Calculated properties

When Ti$_{4}$C$_{3}$N [No. 221] ([001] axis strained uniaxially by -1.5%) is calculated with PBEsol, the frequency of the lowest Γ-point optical mode (negative values denote imaginary frequencies) is 290.8 1/cm.